| compound | system | theory | remark | result |
|---|---|---|---|---|
| vacant O site near the boundary between non-crystalline HfO2 and non-crystalline InGa3Zn2O8 | at a depth of 6.3 Å in amorphous InGa3Zn2O8 from interface 1, with 2 Ga and 1 In nearest neighbors, EF = E_VBM of a-InGa3Zn2O8, relative to molecular O2 | DFT (r2SCAN) | one site in one model; not checked against measurements | formation energy of the defect with charge q = +1 3.30 eV; formation energy of the defect with charge q = 0 3.89 eV |
| an interstitial O2 molecule in amorphous In-Zn oxide (In:Zn = 1:3) | at a site beside a void where it rests at charge 0 as a triplet O2 molecule, with O bonded to no metal, and O bonded to no metal, Fermi level at the conduction band minimum, against O2 gas | DFT (r2SCAN) | a learned potential made the glass; not checked against measurements, and a related check on crystals missed; without dispersion; one site in one model; in a larger cell the conduction band may take its electrons | formation energy at charge -1 0.82 eV; formation energy at charge -2 0.65 eV |
| atomic B adsorbed on Ru(10-11) | - | RPBE//rev-vdW-DF2 | the same calculation in rev-vdW-DF2 missed its lab check | formation energy w.r.t. BH3(g) + H2(g) -1.93 eV |
| STHs (O-O peroxide defect, q = +2) in a-In-Ga-O (In/Ga = 1/2) | arithmetic mean over sites at the VB maximum, EC − EF = 0, reference: pristine film | DFT (r2SCAN) | a learned potential made the glass; not checked against measurements, and a related check on crystals missed | formation energy at charge +2 3.17 eV |
| Mo(NH3)(PF3)2 on Mo/N-terminated β-Mo2N(001) | - | RPBE//rev-vdW-DF2 | the same calculation in rev-vdW-DF2 missed its lab check; some starts fell apart, so it may be short-lived | formation energy relative to Mo(s), HF(g), PH3(g), NH3(g) and H2(g) -2.56 eV |
| an N vacancy near the interface of Si3N4 on Si(001) | 2.4 Å into the amorphous Si3N4 from interface 1, at a site bonded to 3 Si, Fermi level at the VBM of Si, against N2 molecules | HISS | one site in one model; includes a wider rearrangement of the stack; not converged with the cell's size; not checked against measurements | formation energy of the defect with charge q = +1 3.02 eV |
| CCHCH2CHC adsorbed on the Ir(111) surface | - | rev-vdW-DF2 | this method missed its lab check | formation energy w.r.t. CH4(g) + H2(g) 3.71 eV |
| H_i near the interfaces of Hf0.5Zr0.5O2 with a SiO2 interlayer on Si(001) | 0.3 Å into the amorphous SiO2 from interface 4, the lower (001) face of Si against SiO2, bonded to 1 O at charge +1, bonded to 1 Si at charge -1, Fermi level at the VBM of Si, against H2 molecules | DFT (r2SCAN) | one site in one model; its depth differs with its charge; not checked against measurements | formation energy of the defect with charge q = -1 1.05 eV |
| CuOCp adsorbed on Cu(111) | - | rev-vdW-DF2 | this method missed its lab check | ΔEf [Cu(s), CH4(g), H2O(g), H2(g) reference] 6.48 eV |
| Pt(CH2)(CH3) adsorbed on Pt(111) | - | optB88-vdW//rev-vdW-DF2 | the same calculation in rev-vdW-DF2 missed its lab check | reaction energy of formation from solid platinum, gaseous CH4 and gaseous H2 1.45 eV |
| molecule of N2 occupying an interstice in an amorphous oxide of In and Zn in the atomic ratio 2:1 | EF = E_CBM, with respect to N2(g), site bordering a void, geometry at charge 0: N2 molecule, one N with d(N–Zn) = 2.43 Å, the other without metal bonds | hybrid DFT (HSE06) | a learned potential made the glass; not checked against measurements; without dispersion; one site in one model | formation energy at charge 0 2.00 eV |
| Rh(cyclo[CH2CH2CHCHCH2CHCHCH])Cp adsorbed on Rh(211) | - | rev-vdW-DF2 | this method missed its lab check; some starts fell apart, so it may be short-lived | reaction energy of formation from solid rhodium, gaseous CH4 and gaseous H2 10.11 eV |
| Al(N(CH3)2)3Br adsorbed on Al/Sc-terminated Al3Sc(111) | - | RPBE//rev-vdW-DF2 | the same calculation in rev-vdW-DF2 missed its lab check | formation energy relative to Al(s), HBr(g), CH4(g), NH3(g) and H2(g) 5.14 eV |
| BHOH adsorbed on the Mo(111) surface | - | r2SCAN+rVV10//rev-vdW-DF2 | the same calculation in rev-vdW-DF2 missed its lab check | formation energy taking BH3(g), H2O(g) and H2(g) as reference states -3.22 eV |
| oxygen vacancy (V_O) in the vicinity of the Al2O3/GaN(0001) interface | 3.1 Å into amorphous Al2O3 from interface 1 (Ga face, (0001), of GaN), site bonded to 3 Al, EF at the GaN VBM, relative to O2 molecules | hybrid DFT (HSE06) | one site in one model; not converged with the cell's size; a lower structure may be missing; not checked against measurements | formation energy of the defect with charge q = +2 0.79 eV |
| interstitial carbon near the interfaces of SiO2 on the polar basal faces of 4H-SiC | 4.5 Å into the amorphous SiO2 from interface 2, the C face, (000-1), of 4H-SiC against SiO2, bonded to 1 O + 1 Si at charge +2, bonded to 1 O + 2 Si at charge -2, Fermi level at the VBM of 4H-SiC, against graphite | hybrid DFT (HSE06) | one site in one model; includes a wider rearrangement of the stack; probably a metastable form; not converged with the cell's size; not checked against measurements | formation energy of the defect with charge q = +2 3.93 eV |
| O interstitial in amorphous In-Ga-Zn-O (In:Ga:Zn = 10:1:1) | peroxide configuration when the defect charge is 0, one O coordinated by Zn (2.10 Å) and In (2.28 Å), the other by three In (2.18, 2.19, 2.37 Å), Fermi energy at the conduction band edge, referenced to ½O2 | HISS | a learned potential made the glass; not checked against measurements, and a related check on crystals missed; one site in one model; includes a lasting rearrangement of the glass | formation energy at charge -2 -0.85 eV |
| SiHN(C(CH3)(NCH3))(CH3)/Co(0001) | - | r2SCAN+rVV10//rev-vdW-DF2 | the same calculation in rev-vdW-DF2 missed its lab check | E_f (vs. CH4(g), NH3(g), SiH4(g), H2(g)) 2.80 eV |
| CH3C adsorbed on the W(110) surface | - | RPBE//rev-vdW-DF2 | the same calculation in rev-vdW-DF2 missed its lab check | formation energy w.r.t. CH4(g) + H2(g) 1.04 eV |
| cyclic CH(SiI2)CHCHCHCH adsorbed on the Si-terminated TiSi(210) surface (lattice parameters b < c < a) | - | optB88-vdW//rev-vdW-DF2 | the same calculation in rev-vdW-DF2 missed its lab check; some starts fell apart, so it may be short-lived | E_f (vs. HI(g), SiH4(g), CH4(g), H2(g)) 1.90 eV |
| CoCp(CO) adsorbed on Co/Si-terminated CoSi2(110) | - | rev-vdW-DF2 | this method missed its lab check | ΔEf [Co(s), CH4(g), H2O(g), H2(g) reference] 5.67 eV |
| CH3C(CH)CH adsorbate on the Al/Ni-terminated NiAl(110) facet | - | optB88-vdW//rev-vdW-DF2 | the same calculation in rev-vdW-DF2 missed its lab check | formation energy w.r.t. CH4(g) + H2(g) 4.11 eV |
| star-C4 adsorbed on Al/Rh-terminated RhAl(110) | star-C4: three bare carbon atoms around a fourth | r2SCAN+rVV10//rev-vdW-DF2 | the same calculation in rev-vdW-DF2 missed its lab check | formation energy w.r.t. CH4(g) + H2(g) 10.79 eV |
| CCCC/RuSi(110) (CsCl-type, Ru/Si-terminated) | - | rev-vdW-DF2 | this method missed its lab check; the surface itself rearranges | formation energy w.r.t. CH4(g) + H2(g) 8.32 eV |
| ring-C6 adsorbed on Si-terminated PtSi(011) (axes b < a < c) | ring-C6: a ring of bare carbon atoms | RPBE//rev-vdW-DF2 | the same calculation in rev-vdW-DF2 missed its lab check | formation energy w.r.t. CH4(g) + H2(g) 14.56 eV |
| O vacancy near the amorphous Al2O3/β-Ga2O3(-201) interface | 0.8 Å into the β-Ga2O3 from interface 2, at a site bonded to 3 Ga, Fermi level at the VBM of β-Ga2O3, against O2 molecules | DFT (r2SCAN) | one site in one model; not checked against measurements | formation energy of the defect with charge q = +1 2.86 eV; formation energy of the defect with charge q = 0 4.67 eV |
| Co(CH3CH(CH2)CH3)Cl adsorbed on Al/Co-terminated CoAl(110) | - | rev-vdW-DF2 | this method missed its lab check; the program warned about an electronic state | ΔEf [Co(s), CH4(g), HCl(g), H2(g) reference] 1.79 eV |
| MoH2(ads) on the mixed Mo–Si termination of tetragonal MoSi2(110) | - | rev-vdW-DF2 | this method missed its lab check | ΔE_form with Mo(s) and H2(g) as reference states 0.35 eV |
| Ti(NH3)CpCl3 adsorbed on N/Ti-terminated TiN(100) | - | RPBE//rev-vdW-DF2 | the same calculation in rev-vdW-DF2 missed its lab check | formation energy relative to Ti(s), CH4(g), HCl(g), NH3(g) and H2(g) 1.12 eV |
| Al(Me-amd)Cl adsorbed on Al/Ir-terminated IrAl(110) | Me-amd: N,N'-dimethylacetamidinate | optB88-vdW//rev-vdW-DF2 | the same calculation in rev-vdW-DF2 missed its lab check | formation energy relative to Al(s), CH4(g), NH3(g), HCl(g) and H2(g) -0.31 eV |
| Ta(CH2) adsorbate on Al3Ta(110), Al-terminated | - | optB88-vdW//rev-vdW-DF2 | the same calculation in rev-vdW-DF2 missed its lab check | reaction energy of formation from solid tantalum, gaseous CH4 and gaseous H2 2.30 eV |
| cyclo[CH2CH2CHCHCH]* on Ni/Si-terminated NiSi(111) | - | RPBE//rev-vdW-DF2 | the same calculation in rev-vdW-DF2 missed its lab check | formation energy w.r.t. CH4(g) + H2(g) 4.75 eV |